Simulation summary

Task: estimate the r²SCAN+U+rVV10 fit to orders result for Fe2Cs3Cl9 in P-3m1.
Answer: spin-wave bandwidth from exchange constants fitted to magnetic orderings 21 meV, Curie–Weiss temperature ΘCW from exchange parameters fitted to magnetic orderings -278 K and magnon speed from a fit to the energies of magnetic configurations 9.0 km s⁻¹

Q: What does r²SCAN+U fit to orders give for RbFeF4 (rubidium tetrafluoroferrate(III)) in P4/mbm?
A: The spin-wave bandwidth from exchange constants fitted to magnetic orderings is 37 meV, the Curie–Weiss temperature ΘCW from exchange parameters fitted to magnetic orderings is -371 K, the magnon speed from a fit to the energies of magnetic configurations is 14.8 km s⁻¹ and the MFA antiferromagnetic transition temperature T_N by energy-mapping analysis is 357 K.

Q: What does r²SCAN+U fit to orders give for MnTlF4 in C2/c?
A: The spin-wave bandwidth from exchange constants fitted to magnetic orderings is 18 meV, the Curie–Weiss temperature ΘCW from exchange parameters fitted to magnetic orderings is 71 K and the spin stiffness D (fit to magnetic orderings) is 11 meV Å².
Experiment gives MnTlF4 (phase not stated) a Curie-Weiss temperature of -7 K (powder, magnetic susceptibility).

Q: What does r²SCAN+U fit to orders give for Ac2CoMnO6 in Fm-3m?
A: The spin-wave bandwidth from exchange constants fitted to magnetic orderings is 207 meV, the Curie–Weiss temperature ΘCW from exchange parameters fitted to magnetic orderings is 523 K and the spin stiffness D (fit to magnetic orderings) is 170 meV Å².

Task: estimate the r²SCAN fit to orders result for VCaHO2 in I4/mcm.
Answer: spin-wave bandwidth from exchange constants fitted to magnetic orderings 206 meV, Curie–Weiss temperature ΘCW from exchange parameters fitted to magnetic orderings -605 K and magnon speed from a fit to the energies of magnetic configurations 74.6 km s⁻¹

Q: What does r²SCAN+U+rVV10 fit to orders give for MnCl2 (manganese(II) chloride) in Pnnm?
A: The spin-wave bandwidth from exchange constants fitted to magnetic orderings is 16 meV, the Curie–Weiss temperature ΘCW from exchange parameters fitted to magnetic orderings is -127 K and the magnon speed from a fit to the energies of magnetic configurations is 6.0 km s⁻¹.
In experiments on MnCl2 (R-3m), the Curie-Weiss temperature is 3 K.

Q: What does r²SCAN+U fit to orders give for Fe2KOF5 in Immm?
A: The spin-wave bandwidth from exchange constants fitted to magnetic orderings is 92 meV, the Curie–Weiss temperature ΘCW from exchange parameters fitted to magnetic orderings is -1007 K, the magnon speed from a fit to the energies of magnetic configurations is 32.2 km s⁻¹ and the MFA antiferromagnetic transition temperature T_N by energy-mapping analysis is 954 K.

Task: estimate the r²SCAN+U fit to orders result for CoFeF6 in P21/c.
Answer: spin-wave bandwidth from exchange constants fitted to magnetic orderings 77 meV, Curie–Weiss temperature ΘCW from exchange parameters fitted to magnetic orderings -569 K, magnon speed from a fit to the energies of magnetic configurations 21.5 km s⁻¹ and MFA antiferromagnetic transition temperature T_N by energy-mapping analysis 552 K

Q: What does r²SCAN+U fit to orders give for CrPdKF6 in P-31c?
A: The spin-wave bandwidth from exchange constants fitted to magnetic orderings is 9 meV and the Curie–Weiss temperature ΘCW from exchange parameters fitted to magnetic orderings is -27 K.

Task: estimate the r²SCAN+U+rVV10 fit to orders result for MnNiTl2Cl6 in P4/mmm.
Answer: spin-wave bandwidth from exchange constants fitted to magnetic orderings 126 meV, Curie–Weiss temperature ΘCW from exchange parameters fitted to magnetic orderings -282 K and magnon speed from a fit to the energies of magnetic configurations 15.8 km s⁻¹

Task: estimate the r²SCAN+U fit to orders result for CsNiPdF5 in Imma.
Answer: spin-wave bandwidth from exchange constants fitted to magnetic orderings 11 meV, Curie–Weiss temperature ΘCW from exchange parameters fitted to magnetic orderings -18 K, magnon speed from a fit to the energies of magnetic configurations 4.4 km s⁻¹ and MFA antiferromagnetic transition temperature T_N by energy-mapping analysis 33 K

Q: What does r²SCAN+U fit to orders give for FeNiRbF6 in Pmmm?
A: The spin-wave bandwidth from exchange constants fitted to magnetic orderings is 80 meV, the Curie–Weiss temperature ΘCW from exchange parameters fitted to magnetic orderings is -357 K, the magnon speed from a fit to the energies of magnetic configurations is 17.8 km s⁻¹ and the MFA antiferromagnetic transition temperature T_N by energy-mapping analysis is 379 K.

Task: estimate the r²SCAN+U fit to orders result for TcNiO3 in R3c.
Answer: spin-wave bandwidth from exchange constants fitted to magnetic orderings 114 meV, Curie–Weiss temperature ΘCW from exchange parameters fitted to magnetic orderings -583 K, magnon speed from a fit to the energies of magnetic configurations 28.2 km s⁻¹ and MFA antiferromagnetic transition temperature T_N by energy-mapping analysis 533 K

Task: estimate the r²SCAN+U+rVV10 fit to orders result for MnTcO3 in R3c.
Answer: spin-wave bandwidth from exchange constants fitted to magnetic orderings 145 meV, Curie–Weiss temperature ΘCW from exchange parameters fitted to magnetic orderings -725 K and magnon speed from a fit to the energies of magnetic configurations 11.5 km s⁻¹

Q: What does r²SCAN+U fit to orders give for CoLi2Cl4 in Cmmm?
A: The spin-wave bandwidth from exchange constants fitted to magnetic orderings is 5 meV, the Curie–Weiss temperature ΘCW from exchange parameters fitted to magnetic orderings is 8 K, the magnon speed from a fit to the energies of magnetic configurations is 0.9 km s⁻¹ and the MFA antiferromagnetic transition temperature T_N by energy-mapping analysis is 18 K.

Q: What does r²SCAN+U fit to orders give for CrNiF6 in R-3?
A: The spin-wave bandwidth from exchange constants fitted to magnetic orderings is 17 meV and the Curie–Weiss temperature ΘCW from exchange parameters fitted to magnetic orderings is -52 K.

Q: What does r²SCAN+U+rVV10 fit to orders give for MnBr (manganese monobromide) in R-3m?
A: The spin-wave bandwidth from exchange constants fitted to magnetic orderings is 230 meV, the Curie–Weiss temperature ΘCW from exchange parameters fitted to magnetic orderings is -1189 K and the magnon speed from a fit to the energies of magnetic configurations is 68.5 km s⁻¹.

Q: What does r²SCAN+U fit to orders give for perovskite KNiF3 in Pm-3m?
A: The spin-wave bandwidth from exchange constants fitted to magnetic orderings is 69 meV, the Curie–Weiss temperature ΘCW from exchange parameters fitted to magnetic orderings is -290 K, the magnon speed from a fit to the energies of magnetic configurations is 24.4 km s⁻¹ and the MFA antiferromagnetic transition temperature T_N by energy-mapping analysis is 270 K.
As measured, it has a Curie-Weiss temperature of -851 K (fit above 650 K).

Q: What does r²SCAN+U fit to orders give for Li2VCl4 in Imma?
A: The spin-wave bandwidth from exchange constants fitted to magnetic orderings is 8 meV, the Curie–Weiss temperature ΘCW from exchange parameters fitted to magnetic orderings is -48 K, the magnon speed from a fit to the energies of magnetic configurations is 4.4 km s⁻¹ and the MFA antiferromagnetic transition temperature T_N by energy-mapping analysis is 46 K.

Q: What does r²SCAN+U+rVV10 fit to orders give for FeRb2Cl4 in I4/mmm?
A: The spin-wave bandwidth from exchange constants fitted to magnetic orderings is 21 meV, the Curie–Weiss temperature ΘCW from exchange parameters fitted to magnetic orderings is -174 K and the magnon speed from a fit to the energies of magnetic configurations is 11.2 km s⁻¹.

Q: What does r²SCAN+U fit to orders give for MnNiAc2O6 in I4/m?
A: The spin-wave bandwidth from exchange constants fitted to magnetic orderings is 239 meV, the Curie–Weiss temperature ΘCW from exchange parameters fitted to magnetic orderings is 456 K and the spin stiffness D (fit to magnetic orderings) is 158 meV Å².

Task: estimate the r²SCAN+U fit to orders result for NiAgF3 in Pnma.
Answer: spin-wave bandwidth from exchange constants fitted to magnetic orderings 50 meV, Curie–Weiss temperature ΘCW from exchange parameters fitted to magnetic orderings -201 K, magnon speed from a fit to the energies of magnetic configurations 17.4 km s⁻¹ and MFA antiferromagnetic transition temperature T_N by energy-mapping analysis 194 K

Q: What does r²SCAN fit to orders give for Na2Mn5As4 in R-3m (transition: Curie)?
A: The spin-wave bandwidth from exchange constants fitted to magnetic orderings is 88 meV.

Q: What does r²SCAN+U fit to orders give for InMnCl3 in Pm-3m?
A: The spin-wave bandwidth from exchange constants fitted to magnetic orderings is 16 meV, the Curie–Weiss temperature ΘCW from exchange parameters fitted to magnetic orderings is -189 K, the magnon speed from a fit to the energies of magnetic configurations is 6.9 km s⁻¹ and the MFA antiferromagnetic transition temperature T_N by energy-mapping analysis is 153 K.